Simulation summary

[r2SCAN+U] CrTi3V2(PO4)6 (R3): V/N = 12.2 Å^3/atom
[r²SCAN] RuCuAl2 (Cmme): V/N = 13.2 Å^3/atom
[r²SCAN] Zr3Rh2Ag (P4/mmm): V/N = 18.5 Å^3/atom
[r2SCAN+rVV10] C15H11NO2S6 (P-1): V/N = 11.7 Å^3/atom